DFT results

| Crystal | Case | Functional | Quadrupole coupling eQVzz/h of ²⁷Al [MHz] | Net spin on the atom (in its Voronoi cell) [electrons] |
|---|---|---|---|---|
| w-aluminum nitride | S_N-Ca_Al pair, charge +1, spin 1/2, about Cs symmetry, nucleus: Al with 4 N at 1.85 to 1.97 Å, 1.97 Å from the atom with the most spin | r²SCAN on HSE06 geometries | 10.1 | -0.003 |
| sapphire (alumina) | Cr_Al, charge -2, spin 5/2, about C3 symmetry, nucleus: Al with 6 O at 1.78 to 2.00 Å, 3.85 Å from the atom with the most spin, mean of 3 alike | r²SCAN on HSE06 geometries | -5.83 | 0.002 |